| formula | case | functional | remark | ¹⁷O C_Q [MHz] |
|---|---|---|---|---|
| amorphous In-Ga oxide (In:Ga = 2:1) | O atom (bonded to 4 In; 3.40 Å from the defect) at interstitial H (charge +1; as a hydroxyl; nearest metals In at 2.3 Å, In at 2.5 Å, In at 2.8 Å, In at 2.8 Å and In at 2.8 Å) | HSE06 on r²SCAN geometries | such values missed their lab check; a learned potential made the glass | -1.51 |